Calculated properties

Sr2AuBi intermetallic (Fm-3m, No. 225)
functional: HSE06
theoretical energy gap: 0.7 eV